## trigonal Cd₂MgTe₃ (space group P3m1)
SCAN results
E_form: -0.7 eV per atom

## tetragonal AlAsIn₂P₂ (space group I4̄m2)
PET-OMat-S (machine-learned potential) results
E_form: -0.3 eV per atom